Calculated properties

transition-state theory on ωB97M-V//r2SCAN+rVV10 gives the reaction O-[C3H9Si]* + TiBr4 → O-TiBr3* + [C3H9Si]Br at a full inhibitor layer of (dimethylamino)trimethylsilane (bound by SiMe3(NMe2) + H* → SiC3H9* + C2H7N; 2.8 per nm²) on a-SiO2 slab with 4.1 surface OH per nm² (surface cell area 1.45 nm², p = 10 Pa) (remark: not checked against measurements; one patch of a glass that a learned potential made; the slab has a lower form; with estimated vibrations) an E_a(from adsorbed state, 400 °C) in the Arrhenius rate law of 1.79 eV, a log10 k_fwd (k_fwd in s⁻¹, adsorbed reactant) at 400 °C of -1.3, a log k_b (base 10, backward reaction, s⁻¹) at 400 °C of 0.7 and a log10 of the reactive sticking coefficient at 400 °C of -15.0.
r2SCAN+rVV10 gives the reaction Ta(NtBu)(NMe2)3 → Ta(NtBu)(NMe2)2* + NMe2* (Ta(NtBu)(NMe2)3 = (tert-butylimido)tris(dimethylamido)tantalum) on clean copper (111) surface (A = 1.48 nm² per cell) (remark: not checked against measurements) a ΔE_r for forming the adsorbed products from the non-interacting reactants, with the surface annealed of -1.89 eV.
r2SCAN+rVV10 predicts that tricarbonyl(trimethylenemethane)ruthenium adsorbed on chlorinated monoclinic HfO2(-111) slab with a terminal Cl density of 2.3 nm⁻² and a bridging Cl density of 6.9 nm⁻² (A = 1.31 nm² per cell) (remark: includes the strain of a crowded layer) has a closest approach of the molecule's H to any surface Cl atom of 2.83 angstrom and a Bader charge of the adsorbate of -0.01 e.
r2SCAN+rVV10 gives the reaction C4H9S* → C4H8 + S* + H* at a full inhibitor layer of butanethiol (bound by BuSH → C4H9S* + ½ H2; 5.3 per nm²) on W(110), with half a layer of O in threefold hollows (2×1) (1.70 nm² cell) a newly formed H-O bond length in the product of 0.97 angstrom.
transition-state theory on optB88-vdW//r2SCAN+rVV10 predicts that dicobalt hexacarbonyl tert-butylacetylene adsorbed on a full inhibitor layer of aniline (bound by aniline → C6H6N* + ½ H2; 4.5 per nm²) on TiN (100), bare (A = 1.78 nm² per cell) (remark: not checked against measurements; with estimated vibrations) has a base-10 logarithm of the rate constant for desorption of the intact molecule in s⁻¹ at 150 °C of 10.5 and a base-10 logarithm of the rate constant for desorption of the intact molecule in s⁻¹ at 250 °C of 12.2.